DFT results

clean C54 TiSi2(001) surface, F atom (in C4F5; bonded to C; F-C 1.36 Å; one of 4 alike) of reacted octafluorocyclobutane (split into F (on Ti), C4F5 (on Ti) and 2 × F (on Si and Ti)), areal coverage of 0.64 per square nanometer by RPBE ΔSCF on r2SCAN+rVV10 geometries (remark: its lab check passed, but had no case like this; the thin slab distorts; the surface is metastable, as it has a lower form; other products may be lower) -> core-level F 1s binding energy (from the Fermi level, calibrated to one measured line) 686.57 eV
layered hexagonal GaN alloyed with B (8.33% of the cation sublattice), flat layers imposed, wz (0001) in-plane lattice, ε_∥ = -2%, 1 SQS, Ga44B4N48 by PBEsol (remark: not checked against measurements) -> energy relative to the wurtzite film 530.8 meV per formula unit
diamond cubic Si, pair made of antimony on a lattice site and the chlorine interstitial, total magnetization (μB): 1 for q = +1, 0 for q = 0, metastable minimum for q = 0 by DD-r2SCAN (remark: one charge is never the lowest (negative U); the pair isn't bound at some charges; one vibration describes it poorly; such barriers missed their lab check, and real ones can be far lower) -> Marcus capture barrier (electron capture at charge +1) 0.01 eV
dissociation of adsorbed SiH3F into adsorbed SiH3 and F on Ru(0001) by harmonic transition-state theory on RPBE//rev-vdW-DF2 (remark: it probably has a faster way to split; only an estimate, as no saddle converged; a reactant or product has no intact minimum) -> log10 of the backward rate constant in s⁻¹ (300 °C, per site at unit coverages) 7.8